Calculated properties

Crystal & Space group & System & Theory & Average DOS within approximately ±0.2 eV of the Fermi level [states/eV per atom] \\
\hline
(101) V5Cr4Zn surface & P4/mmm & film 11.4 angstroms in thickness & r²SCAN+rVV10 & 0.945 \\